Calculated properties

a-Y2O3, over 5 cells of 105 atoms | r²SCAN+rVV10 (remark: a learned potential made the glass) | density 5.09 g/cm³
a-Ti3Al, melt-quenched | DFT-PBEsol (remark: a learned potential made the glass) | mass per unit volume 4.28 g/cm3 | volume change from the P63/mmc crystal with as many atoms (uncertain by 0.5 points or more) 2.4 %
w-AlN with 8.33% B on the cation sublattice, ordered as complete columns parallel to c, stress-free, Al44B4N48 cell | r²SCAN+rVV10 | calculated density 3.309 g/cm3 | effective polar phonon frequency perpendicular to c 678 cm-1 | effective frequency of polar phonons polarised along c 630 cm-1
wurtzite AlN co-doped with Sr (4.17% of cation sites) and Zr (4.17% of cation sites), stress-free, one quasi-random Al44Sr2Zr2N48 cell | r²SCAN+rVV10 | calculated density 3.525 g/cm3 | effective polar phonon frequency perpendicular to c 634 cm-1 | effective frequency of polar phonons polarised along c 537 cm-1
wurtzite GaN containing 33.3 at.% erbium relative to total cations, stress-free, one quasi-random Ga32Er16N48 cell | r²SCAN+rVV10 | calculated density 7.369 g/cm3 | effective polar phonon frequency perpendicular to c 495 cm-1 | effective frequency of polar phonons polarised along c 417 cm-1
palladium silicide [#189], randomly placed Pd atoms on Si sites, 12.2 per 100 lattice sites, or 37% of the Si sites | DFT-PBEsol (remark: the lattice partly rebuilt itself on relaxing; a cell changed shape, which a film might not allow) | theoretical density 10.4 g/cm3 | volume change relative to the perfect crystal with the same number of lattice sites (uncertainty at least 0.5 percentage points) 3.4 %
monoclinic (P21/c) ZrO2 with Fe on 18.8% of the cation sites and compensating vacancies on 4.69% of the O sites, stress-free, one quasi-random Zr26Fe6O61 cell | r²SCAN+rVV10 (remark: an electronic state is unsure) | calculated density 5.545 g/cm3 | effective polar phonon frequency 341 cm-1
Al-doped, O-deficient tetragonal Hf0.5Zr0.5O2 (P42/nmc) with Al on 6.25% of cation sites and compensating vacancies on 1.56% of O sites, clamped to the polar phase's (001) plane at -3% biaxial strain, in its own lowest orientation, one quasi-random Hf15Zr15Al2O63 cell | r²SCAN+rVV10 (remark: the tetragonal cell is distorted, and is tetragonal only on average) | calculated density 8.161 g/cm3 | effective polar phonon frequency 257 cm-1
monoclinic (P21/c) ZrO2 with Al on 3.12% and Sc on 3.12% of cation sites and compensating vacancies on 1.56% of O sites, stress-free, one quasi-random Zr30AlScO63 cell | r²SCAN+rVV10 | calculated density 5.693 g/cm3 | effective polar phonon frequency 348 cm-1
m-phase HfO2 (P21/c) with a cerium content of 6.25% of all cations, clamped to the polar phase's (111) plane at +2% biaxial strain, in its own lowest orientation, one quasi-random Hf30Ce2O64 cell | r²SCAN+rVV10 | calculated density 10.262 g/cm3 | effective polar phonon frequency 330 cm-1
Be-doped, O-deficient tetragonal HfO2 (P42/nmc) with Be on 3.12% of cation sites and compensating vacancies on 1.56% of O sites, clamped to the polar phase's (001) plane at 0% biaxial strain, in its own lowest orientation, one quasi-random Hf31BeO63 cell | r²SCAN+rVV10 (remark: the tetragonal cell is distorted, and is tetragonal only on average) | calculated density 10.239 g/cm3 | effective polar phonon frequency 236 cm-1
Sc-doped polar orthorhombic ZrO2 (Pca2₁) with Sc on 18.8% of cation sites and charge-compensating vacancies on 4.69% of O sites, stress-free, one quasi-random Zr26Sc6O61 cell | r²SCAN+rVV10 (remark: a more distorted form of the stress-free polar phase is lower) | calculated density 5.584 g/cm3 | effective polar phonon frequency 274 cm-1
Sn-doped t-HfO2 (P42/nmc, 6.25% Sn on cation sites), clamped to the polar phase's (111) plane at 0% biaxial strain, in its own lowest orientation, one quasi-random Hf30Sn2O64 cell | r²SCAN+rVV10 (remark: the tetragonal cell is distorted, and is tetragonal only on average) | calculated density 10.289 g/cm3 | effective polar phonon frequency 172 cm-1
titanium nitride [#225], randomly placed N vacancies, 5.8 per 100 lattice sites, or 12% of the N sites | DFT-PBEsol | theoretical density 5.38 g/cm3 | volume change relative to the perfect crystal with the same number of lattice sites (uncertainty at least 0.5 percentage points) -0.3 %
wurtzite Al0.67Sc0.33N alloyed with Zn at 4.17% of the metal sites and O at 4.17% of the non-metal sites, stress-free, one quasi-random Al30Sc16Zn2N46O2 cell | r²SCAN+rVV10 | calculated density 3.508 g/cm3 | effective polar phonon frequency perpendicular to c 605 cm-1 | effective frequency of polar phonons polarised along c 453 cm-1
t-phase ZrO2 (space group P42/nmc) with 6.25 cation% Al and 6.25 cation% V, stress-free, one quasi-random Zr28Al2V2O64 cell | r²SCAN+rVV10 (remark: the tetragonal cell is distorted, and is tetragonal only on average) | calculated density 5.781 g/cm3 | effective polar phonon frequency 271 cm-1